DFT-r2SCAN predicts that ZnGa₂SiN₄ (space group I-42m, No. 121) has a formation energy from the elements of -0.80 eV atom⁻¹.